Simulation summary

Formula	Space group	System	Theory	Remark	Result
tetragonal La$_4$SnSb$_2$	I$\bar{4}$2d	In substituting for Sn (InSn), site fraction 1/4	HSE06 hybrid DFT	-	N(E) within ~0.4 eV of E$_F$ 0.743 states/eV per atom
Ta2W2Mo	R-3m	V substituting for W, 1 in 14	r2SCAN meta-GGA	-	substitution energy E$_{sub}$ 0.23 eV
trigonal Ag$_2$Cr$_2$TiSe$_6$	P$\bar{3}$1m	(10$\bar{1}$0) surface, film 10.8 angstroms in thickness	r2SCAN meta-GGA	-	largest single-site spin moment (m$_{max}$) 3.056 μ_B
tetragonal La$_4$SbTe$_7$	P$\bar{4}$m2	-	rev-vdW-DF2	doubtful	N(E) within ~0.4 eV of E$_F$ 0.212 states/eV per atom